First-principles data

tetragonal Al₃Ni₂ (#139), (110) face by RPBE → adsorption energy of H by RPBE -0.22 eV
Ag3AsSe4 (P-43m), (100) surface by RPBE (remark: relaxed again to a volume 8% larger than its try's) → adsorption energy of H by RPBE 0.02 eV, adsorption energy of Cl by RPBE 0.45 eV, adsorption energy of H less that of Cl by RPBE -0.43 eV
tetragonal Hg₂Zr (#139), (001) face by RPBE → adsorption energy of H by RPBE 0.35 eV
cubic Co₂₁Re₂B₆ (#225), (111) face by RPBE → adsorption energy of H by RPBE -0.54 eV, adsorption energy of CH3 by RPBE 0.70 eV, adsorption energy of H less that of CH3 by RPBE -1.24 eV
TiMnB3 (Cmcm), (010) surface by RPBE → adsorption energy of H by RPBE -0.03 eV, adsorption energy of OH by RPBE -0.27 eV, adsorption energy of H less that of OH by RPBE 0.24 eV
Zr3AlN (Cmcm), (130) surface by RPBE → adsorption energy of H by RPBE -1.07 eV
hexagonal In₃Hf₁₀Sb₃ (#189), (101̄0) face, slab: large by RPBE → adsorption energy of H by RPBE -0.81 eV